Calculations on orthorhombic MgNb2O6 (Cmmm, #65) with PBE yield an energy relative to the P-421m order of 33.34 meV/atom.
With rigid-ion Morse (force field), we obtain for orthorhombic ordered Ge0.5Si0.5O2 (Imm2, #44) an energy relative to the P-421m order of 0.260 meV/atom.